Task: estimate the MACE-MPA-0 (machine-learned potential) result for V7Co [#139].
Answer: volume 13.0 Å³/atom

Task: estimate the DFT (LDA) result for half-Heusler NbIrGe.
Answer: bulk modulus 217 GPa

Task: estimate the PET-MAD-S 1.6 (machine-learned potential) result for Sc6Zn4CdSi [#65].
Answer: bulk modulus 76 GPa

Q: What does r2SCAN+D3(BJ) give for C8H8N18O8 [#2] (under biaxial strain of +1% in the (001) plane)?
A: The hole mass (harmonic mean over directions) is 5.114 m_e, the energy relative to the unstrained cell is 0.232 meV/atom and the mean in-plane stress, positive in tension is 0.352 GPa.

Q: What does hybrid DFT (HSE06) give for Co5Al [#123] (remark: doubtful)?
A: The volume is 11.9 Å³/atom.

Task: estimate the hybrid DFT (HSE06) result for Li2SnGeS4 [#8] (under biaxial strain of -1.5% in the (100) plane).
Answer: calculated smallest direct gap 2.916 eV, hole mass (harmonic mean over directions) 0.616 m_e, energy relative to the unstrained cell 3.198 meV/atom and mean in-plane stress, positive in tension -1.329 GPa

Q: What does HSEsol give for Ba2Mg6Si2Ge [#46]?
A: The density of states within about 0.4 eV of the Fermi level is 0.312 states/eV per atom.

Q: What does r2SCAN+D3(BJ) give for HfPt2Se4Te2 [#8] (remark: doubtful: the gap is so narrow that the bands may be crossed or inverted)?
A: The calculated smallest direct gap is 0.444 eV.